Computed values

* shorted capacitor of polar (Pca21) Hf0.5Zr0.5O2 (001) on Ti-ended TiN(111) and under Al(111), 8 cation planes thick, ordered alloy, rock-salt TiN and fcc Al strained to fit the film, abrupt single-domain model, polarization counted from cubic fluorite, at the bottom electrode: TASK on r2SCAN+rVV10 geometries (remark: the same calculation in r2SCAN+rVV10 missed its lab check; the top electrode is strained by up to 6.9%; an electrode reconstructed; includes any change in the interface's bonding) change in the electron barrier on polarization switching (pointing away from the electrode minus toward it) 0.80 eV
* MFM capacitor at V = 0 (film: Pca21 HfO₂ (001), both electrodes: NbN (111) with Nb termination), 8 cation layers, rock-salt NbN strained to match the film, abrupt interfaces, single domain, polarization referenced to cubic fluorite: PBEsol with a finer k-mesh on r2SCAN+rVV10 geometries (remark: the same calculation in r2SCAN+rVV10 missed its lab check; includes any change in the interface's bonding) change in the electron barrier on polarization switching (pointing away from the electrode minus toward it) -0.82 eV
* a shorted capacitor of wurtzite GaN (0001) between VO2-ended SrVO3(001) electrodes, 8 cation planes thick, cubic perovskite SrVO3 strained to fit the film, abrupt single-domain model: r2SCAN+rVV10 (remark: this method missed its lab check; an electrode reconstructed; sensitive to spin; a band edge is near the Fermi level in r2SCAN+rVV10, so carriers may spill into the film; includes any change in the interface's bonding) change in the electron barrier on polarization switching (pointing away from the electrode minus toward it) 1.58 eV, effective screening length 0.056 Å
* MFM capacitor at V = 0 (film: Pca21 Hf₀.₅Zr₀.₅O₂ (001), both electrodes: TiN (111) with Ti termination), 8 cation planes thick, ordered alloy, rock-salt TiN strained to fit the film, abrupt single-domain model, polarization counted from cubic fluorite, with Pt in place of the metal of the electrode's first plane at its top interface, at the top electrode: spin-polarized r2SCAN+rVV10 on geometries relaxed without spin (remark: the same calculation in r2SCAN+rVV10 missed its lab check; an electrode reconstructed; includes any change in the interface's bonding) change in the electron barrier on polarization switching (pointing away from the electrode minus toward it) -0.25 eV
* a shorted capacitor of polar (Pca21) ZrO2 (001) between Ag(111) electrodes, 8 cation planes thick, fcc Ag strained to fit the film, abrupt single-domain model, polarization counted from cubic fluorite: PBEsol with a finer k-mesh on r2SCAN+rVV10 geometries (remark: the same calculation in r2SCAN+rVV10 missed its lab check; the electrode is strained by up to 5.3%; includes any change in the interface's bonding) change in the electron barrier on polarization switching (pointing away from the electrode minus toward it) 0.06 eV
* a shorted capacitor of tetragonal (P4mm) PbZr0.5Ti0.5O3 (001) between Ir(001) electrodes, 17 cation planes thick, ending in PbO, ordered alloy, fcc Ir strained to fit the film, abrupt single-domain model: RPBE on r2SCAN+rVV10 geometries (remark: the same calculation in r2SCAN+rVV10 missed its lab check; includes any change in the interface's bonding) change in the electron barrier on polarization switching (pointing away from the electrode minus toward it) -0.07 eV
* a shorted capacitor of polar (Pca21) ZrO2 (001) between Mo(110) electrodes, 10 cation planes thick, bcc Mo strained to fit the film, abrupt single-domain model, polarization counted from cubic fluorite: PBEsol with a finer k-mesh on r2SCAN+rVV10 geometries (remark: the same calculation in r2SCAN+rVV10 missed its lab check; includes any change in the interface's bonding) change in the electron barrier on polarization switching (pointing away from the electrode minus toward it) 0.01 eV
* Pca2_1 Hf₀.₅Zr₀.₅O₂(001) ferroelectric capacitor with RuAl(110) top and bottom electrodes in short circuit, 8 cation planes thick, ordered alloy, CsCl-type RuAl strained to fit the film, abrupt single-domain model, polarization counted from cubic fluorite, with 1/2 N added for each outermost cation at its top interface, at the bottom electrode: LDA on r2SCAN+rVV10 geometries (remark: the same calculation in r2SCAN+rVV10 missed its lab check; includes any change in the interface's bonding) change in the electron barrier on polarization switching (pointing away from the electrode minus toward it) -0.07 eV
* a shorted capacitor of wurtzite AlN (0001) between Pt(111) electrodes, 8 cation planes thick, fcc Pt strained to fit the film, abrupt single-domain model, with 2/3 N added for each outermost cation at its top interface, at the bottom electrode: PBEsol with a finer k-mesh on r2SCAN+rVV10 geometries (remark: the same calculation in r2SCAN+rVV10 missed its lab check; an electrode reconstructed; includes any change in the interface's bonding) change in the electron barrier on polarization switching (pointing away from the electrode minus toward it) -0.03 eV
* shorted metal-ferroelectric-metal structure of Pca2_1 Hf₀.₅Zr₀.₅O₂(111) with Ru(0001) as top and bottom electrodes, 6 cation planes thick, ordered alloy, hcp Ru strained to fit the film, abrupt single-domain model, polarization counted from cubic fluorite, with Zn in place of all the outermost cations and 1 O removed for each outermost cation at its top interface, at the bottom electrode: r2SCAN+rVV10 (remark: this method missed its lab check; includes any change in the interface's bonding) change in the electron barrier on polarization switching (pointing away from the electrode minus toward it) -0.13 eV, effective screening length -0.018 Å
* a shorted capacitor of wurtzite Al0.67Sc0.33N (0001) between W(110) electrodes, 10 cation planes thick, ordered alloy with zigzag chains of the rarer cation, bcc W strained to fit the film, abrupt single-domain model: r2SCAN+rVV10 (remark: this method missed its lab check; includes any change in the interface's bonding) change in the electron barrier on polarization switching (pointing away from the electrode minus toward it) -0.52 eV, effective screening length -0.021 Å
* (0001)-oriented wurtzite ZnO between short-circuited nitrogen-terminated TiN(111) electrodes, 8-cation-layer monodomain film, rock-salt TiN electrodes strained to match it: PBEsol with a finer k-mesh on r2SCAN+rVV10 geometries (remark: the same calculation in r2SCAN+rVV10 missed its lab check; an electrode reconstructed; an interface reacted; a band edge may be pinned at the Fermi level; includes any change in the interface's bonding) change in the electron barrier on polarization switching (pointing away from the electrode minus toward it) 0.30 eV